Simulation summary

- Mo4Nb5 (I4/mmm): r2SCAN resistivity times mean free path along worst axis 9.49 ×10⁻¹⁶ Ω m²
- NbVFe2 (P4/mmm): r2SCAN resistivity times mean free path along worst axis 12.1 ×10⁻¹⁶ Ω m², spin polarisation of current 31 %
- Sn3AsSe6 (P21/m): r²SCAN+rVV10 resistivity times mean free path along worst axis 124 ×10⁻¹⁶ Ω m²
- AuCa2Ge3 (Fddd): r2SCAN resistivity times mean free path along worst axis 93.6 ×10⁻¹⁶ Ω m²